Computed values

compound	space group	theory	remark	formation enthalpy [eV atom⁻¹]	experiment
HfZr3Ge2Si6	C2	r2SCAN	doubtful: it includes the strain energy of another functional's geometry	-0.50	-
Rb2KScH6	Fm-3m	PBEsol	doubtful: it includes the strain energy of another functional's geometry	-0.29	-
Ga2AlN3	P3m1	PBEsol	-	-0.91	-
wurtzite GaP	P63mc	PBE	-	-0.41	GaP (zincblende, F-43m): formation enthalpy = -102.5 kJ/mol (300 K)
In2SnPb	I-42d	PBEsol	-	0.06	-
Si5C3Sn2	Imm2	PET-MAD-S 1.6 (machine-learned potential)	-	0.75	-
V3MoO6	R3	PBE+D2	doubtful: it includes the strain energy of another functional's geometry	-2.17	-
GaAl2P2As	P3m1	PBEsol	-	-0.46	-
Ge9Sn2Si	Cm	PET-OMAD-S (machine-learned potential)	-	0.04	-
Mg2Pt3O8	R-3m	PBEsol	-	-1.29	-
WGeSi	I4mm	rev-vdW-DF2	doubtful: it includes the strain energy of another functional's geometry	-0.10	-
MgAg	Pm-3m	r²SCAN+D3(BJ)	doubtful: it includes the strain energy of another functional's geometry	-0.23	formation enthalpy = -37 kJ/mol